Calculated properties

DFT-r2SCAN predicts that the (100) surface of actinium oxybromide (AcOBr) (P4/nmm, tetragonal) (6.4 Å film) has an electron affinity of 1.37 eV. DFT-HSE06 predicts that the (010) surface of Mn2HfWO8 (Cmmm) (10.5 Å film) (remark: not the ground state) has an electron affinity of 5.14 eV. DFT-r2SCAN predicts that the (11-20) surface of Ga2NAs (R3m) (3.6 Å film) has an electron affinity of 3.30 eV. vdW-DF-cx gives the (0001) surface of tin sesquiselenide (Sn2Se3) (R-3c, rhombohedral) (6.5 Å film) an electron affinity of 4.27 eV. DFT-r2SCAN predicts that a two-dimensional (2D) nanosheet of manganese nickel sulfide MnNi2S6 (C2/m, monoclinic) (2 layers) has an electron affinity of 5.60 eV. DFT-r2SCAN predicts that the Ag2SnSSe2 (010) surface (Cmc2_1, orthorhombic) (7.2 Å film) has an electron affinity of 4.59 eV. DFT-HSE06 predicts that the AuCuSeS3 (001) surface (P2_1/m, monoclinic) (22.9 Å film) has an electron affinity of 4.40 eV. DFT-HSE06 gives the Pb4SSe2Te (110) surface (P4/mmm, tetragonal) (15.4 Å film) an electron affinity of 3.69 eV.